Within r²SCAN+rVV10, AgAu3Sb4Sr2 [#115] is found to have an EFG Vzz (Sr) of 1.50 ×10²¹ V/m², an asymmetry parameter η of the Sr EFG tensor of 0.11, a magnitude of CQ(Sr) of 11.1 MHz, a highest pure quadrupole resonance frequency of strontium of 1.85 MHz, an EFG Vzz (Ag) of -3.22 ×10²¹ V/m² and an asymmetry parameter η of the Ag EFG tensor of 0.00.
Within r²SCAN, CeLi8O6 [#148] is found to have a bulk modulus of 84 GPa.